Simulation summary

When an In atom (bonded to 5 O; 3.28 Å from the defect) at interstitial H (charge -1; as a hydroxyl; nearest metals Zn at 2.4 Å, In at 2.6 Å, In at 2.6 Å, Zn at 2.8 Å and In at 3.2 Å) in InGaZnO4 in the amorphous phase is calculated with r²SCAN (remark: not checked against measurements; a learned potential made the glass; it may ionize in a larger cell; metals trap two of the electrons, and in HSE06 such forms are almost never as stable as charge +1; includes a lasting rearrangement of the glass; without the cell's charged background, about 0.2 eV higher per unit of positive charge; with the core hole its sign may differ), the initial-state In 1s binding-energy shift (relative to its element's mean in the defect-free film) is 0.30 eV and the initial-state In 1s binding-energy shift (relative to the same atom without the defect) is -0.21 eV.